Calculated properties

crystal	symmetry	system	functional	remark	result
3C-SiC	F-43m	B on C's site next to B on Si's site, in its lowest form at each charge	DFT-HSE06	not checked against measurements	lowest eigenvalue of the elastic dipole tensor in charge state 0 (positive for lattice expansion) -0.2 eV; intermediate eigenvalue of the elastic dipole tensor in charge state 0 (positive for lattice expansion) 0.1 eV; highest principal component of the elastic dipole tensor, P<sub>max</sub> (charge state 0, positive for expansion of the host) 0.1 eV
bixbyite In2O3	Ia-3	Al on In's site, in its lowest form at each charge	DFT-r2SCAN	the supercell may bias an open shell's anisotropy; not checked against measurements	minimum eigenvalue of the elastic dipole tensor P(q = +1), electron chemical potential at the VBM (positive for a defect that expands the host) -13.2 eV; intermediate principal component of the defect elastic dipole in charge state +1, Fermi energy at the valence-band maximum, positive for a defect that expands the host -9.7 eV; largest principal value of the elastic dipole tensor in charge state +1 with the Fermi level at the VBM (positive for lattice expansion) -9.1 eV
theta-CuAl<sub>2</sub>	I4/mcm	Li<sub>Al</sub>	DFT-r2SCAN	not checked against measurements	lowest principal value of the force dipole tensor (positive when it dilates the crystal) -1.1 eV; P<sub>2</sub>, elastic dipole tensor eigenvalue with P<sub>1</sub> ≤ P<sub>2</sub> ≤ P<sub>3</sub> (positive for expansion) -0.4 eV; P<sub>1</sub> (elastic dipole principal values ordered P<sub>1</sub> ≥ P<sub>2</sub> ≥ P<sub>3</sub>, positive for dilatation of the crystal) 1.8 eV
monoclinic InGaZnO<sub>4</sub>	P2/m	N<sub>O</sub>–F<sub>i</sub> center, ordered cation arrangement, most stable geometry at each charge q	DFT-r2SCAN	the pair may not be bound; the supercell may bias an open shell's anisotropy; not checked against measurements	minimum eigenvalue of the elastic dipole tensor P(q = -1), electron chemical potential at the VBM (positive for a defect that expands the host) 4.2 eV; intermediate principal component of the defect elastic dipole in charge state -1, Fermi energy at the valence-band maximum, positive for a defect that expands the host 10.0 eV; largest principal value of the elastic dipole tensor in charge state -1 with the Fermi level at the VBM (positive for lattice expansion) 14.2 eV